Simulation summary

## MgLaNi2Zn2 (P-3m1)
rSCAN results
remark: doubtful: it includes the strain energy of another functional's geometry
formation energy per atom: -0.3 eV/atom